Simulation summary

formula; space group; case; method; result
Y2ZnIn(110); Fm-3m, No. 225; film thickness 12.8 Å; r²SCAN; surface energy per unit area 1.09 J m-2
HfTaSe3Te; P3m1, No. 156; -; LDA; density of electronic states g(E) within roughly 0.4 eV on either side of the Fermi level 0.373 states/eV per atom
BaRhO6I; P312; -; SevenNet-l3i5 (machine-learned potential); formation enthalpy -1.16 eV atom⁻¹
Hf5Co4Pd(101); P4/mmm, No. 123; film thickness 9.2 Å; HSE06; workfunction 3.91 eV
Au2In2SnBi; Cm; -; OFR2; density of electronic states g(E) within roughly 0.4 eV on either side of the Fermi level 0.431 states/eV per atom
Ru8PbB9; R3m, No. 160; far configuration; r²SCAN; density of electronic states g(E) within roughly 0.4 eV on either side of the Fermi level 0.293 states/eV per atom
Mg4Ag3Sn; R-3m, No. 166; neutral Sn vacancy, 32-atom host supercell; TM; density of electronic states g(E) within roughly 0.4 eV on either side of the Fermi level 0.309 states/eV per atom
IrRhCoCu; P3m1, No. 156; -; PET-OMat-S (machine-learned potential); formation enthalpy 0.05 eV atom⁻¹